DFT results

α-Al2O3 [R-3c], N on O's site next to a vacancy of O, charge -1, atom: Al with 4 O at 1.86 to 2.02 Å and 1 N at 1.88 Å, 1.9 Å from the defect | r2SCAN | ground-state Bader charge of Al: 2.45 e | change in Al Bader charge relative to the perfect crystal: -0.06 e